Simulation summary

Calculations on the 99Ru Mössbauer spectrum of TaMnRu2 (P4/mmm) with DFT-r2SCAN yield a Ru Mössbauer isomer shift with respect to ruthenium metal of -0.11 mm/s, a nuclear quadrupole coupling constant of ruthenium of -0.33 mm/s, a zz component of the Ru electric-field-gradient tensor in its principal axis system of -4.23 ×10²¹ V/m² and an EFG asymmetry parameter η at the Ru site of 0.56.